At the RPBE level, the (104) Rh4In3Ga surface (space group P4/mmm, #123) shows an adsorption energy of whole O2 in RPBE of -0.84 eV.
According to r2SCAN+rVV10, Ta2Pt3Se8 (space group Pbam) has a bulk modulus of 39 GPa.
According to r2SCAN+rVV10, the (110) AgAlSiSe4 surface (space group I-4, #82) has a surface energy of 0.6 J/m².
According to r2SCAN, the (105) Mg2HfTi2N5 surface (space group Immm, #71) (slab: large) has an adsorption energy of F by r2SCAN of -2.205 eV.
According to r2SCAN, CaCu2Zn9 (space group I41/amd) has a bulk modulus of 91 GPa.
At the r2SCAN level, the (112) NbPd2Pt surface (space group I4/mmm, #139) shows a surface energy of 1.9 J/m².
According to r2SCAN+U, PtVO4 (space group Cmmm) has a density of 8.29 g/cm³ and an energy above competing phases of 6 meV/atom.
According to r2SCANh, Cd12Zn3SnS16 (space group I-43m, #217) has a net moment of 0.0 μB per atom.
At the PBEsol level, La8Zn7C8Sb (space group Cm, #8) shows a bulk modulus of 66 GPa.
According to r2SCAN+rVV10, Mg4Al (space group Immm, #71) has a volume of 21 Å³ per atom.
According to r2SCAN, the (101) Cu2InBSe4 surface (space group I-4, #82) has a surface energy of 0.3 J/m².
According to r2SCAN (on a learned potential's structures, which DFT didn't relax again where its forces were small, with any size correction from that potential's own relaxations), Rb2AlF5 (space group Pnma, #62) has a migration barrier for F by vacancies in all three directions of 1.345 eV.
According to r2SCAN+rVV10, Rb6Na4Tl13 (space group Im-3, #204) has a volume of 34 Å³ per atom.
At the B3LYP level, Zn16O15N (space group Cm) (remark: the magnetic order is undecided) shows a net moment of 0.0 μB per atom.
At the r2SCAN level, CaHf(PO4)2 (space group C2/m, #12) shows a shear modulus of 50 GPa and a Young's modulus of 121 GPa.
At the the study of doping limits (r2SCAN+rVV10, against HSE06's band edges) level, stannite-type Cu2CdSiTe4 shows a n-type doping limit below the conduction-band bottom of 0.767 eV and a p-type doping limit above the valence-band top of -0.09 eV.
At the r2SCAN level, Zn2SnGeN4 (space group Pmn21, #31) shows a flatness of the equilibrium shape of 1.612 and a share of the equilibrium shape on its main form of face of 36 %.
According to G0W0 with spin-orbit coupling, alpha-Y2Si2O7 (space group P-1, #2) has a calculated band gap of 7.6 eV.
At the RPBE level, the (0001) surface of ZrFe6Ge4 (space group R-3m) shows an adsorption energy of H by RPBE of -0.47 eV, an adsorption energy of CH3 by RPBE of 0.60 eV and an adsorption energy of H less that of CH3 by RPBE of -1.06 eV.
At the r2SCAN level, F at an interstitial site (F_i) in Nb3Ge2 (space group P4/mbm, #127) shows a binding energy of one added F atom of 1.59 eV, a volume that one added F atom takes up of 8.9 Å³ and a change of the cell's net moment with one F atom added of 0.00 μB.
At the r2SCAN+rVV10 level, the (111) Na2In2SiS6 surface (space group Cc, #9) shows a surface energy of 0.5 J/m².
According to r2SCAN+rVV10, CuMg2InSe4 (space group Cm) has an elongation of the equilibrium shape of 1.2, a flatness of the equilibrium shape of 1.07 and a sphericity of the equilibrium shape of 0.939.
In experiments on CuBr (F-43m), the density is 5 g/cm³ and the cohesive energy is 2.9 eV per atom. At the r2SCAN level, zincblende CuBr shows a density of 5.27 g/cm³, an energy above competing phases of 48 meV/atom and a cohesive energy of 2.94 eV/atom.
According to r2SCAN+rVV10, KCo2In9 (space group P6/mmm) has a share of the equilibrium shape on {0001} of 2 %.